According to r²SCAN, the (010) Ge1 Ni2 Si1 surface (Pmc2_1) (11.5 Å slab) (remark: doubtful: it includes the strain energy of another functional's geometry) has an E_surf of 2.17 J/m^2. At the PET-OMAD-S (machine-learned potential) level, the (110) C1 Hf1 N1 Zr1 surface (P4/mmm) (9.2 Å slab) shows an E_surf of 1.59 J/m^2. At the GGA-PBE level, the (010) C1 Ge3 Si3 Sn1 surface (Cm) (9.6 Å slab) (remark: doubtful: it includes the strain energy of another functional's geometry) shows an E_surf of 1.01 J/m^2. According to MACE-MPA-0 (machine-learned potential), the (100) surface of Sc2In2AlN5 (C2/m) (9.1 Å film) has an E_surf of 1.86 J/m^2.